PET-OMat-S (machine-learned potential) gives rhombohedral PtCu2Ga2 in #160 an atomic volume of 14.4 A^3/atom.
DFT (PBEsol) predicts that trigonal Co3Pd4Sn4 in #156 has a magnetization M of 0.04 μB/atom.
PET-MAD-S 1.6 (machine-learned potential) predicts that YInAl2N4 in Pmmm has an atomic volume of 11.3 A^3/atom.
DFT-LDA gives monoclinic ZrPtS4 in #10 (-1% (100) biaxial strain) an atomic volume of 18.5 A^3/atom.
LAK gives trigonal TaHf3C3Sn in #156 (6 GPa) a density of electronic states g(E) within roughly 0.2 eV on either side of the Fermi level of 0.391 states/eV per atom.
optB86b-vdW gives a 2D sheet of ordered Mo0.5W0.5S2 a formation enthalpy of -0.95 eV/atom.
rev-vdW-DF2 gives orthorhombic Sn2PI in #26 an atomic volume of 31.2 A^3/atom.
DFT-LDA gives orthorhombic ordered Sn0.5Si0.5O2 in #65 (+1.5% (001) biaxial strain) a calculated minimum direct energy gap of 1.825 eV.
rev-vdW-DF2 predicts that monoclinic GaTaSe4 in #10 has a density of electronic states g(E) within roughly 0.2 eV on either side of the Fermi level of 0.281 states/eV per atom.
PBE+U gives monoclinic Li6NiV2F18 in #12 an a-axis length of 15.51 Å, a length of lattice vector b of 8.954 Å, a cell parameter along the c axis of 4.607 Å and a β (conventional cell) of 90.30 deg.
DFT (PBEsol) predicts that a 2D sheet of HfSnSSe3 has a WF of 5.87 eV.
DFT-LDA gives a sheet of InTe a VBM depth below vacuum of 5.62 eV.